* CaMg7Zn24O32 (P1): r²SCANh net magnetization 0.0 Bohr magnetons per atom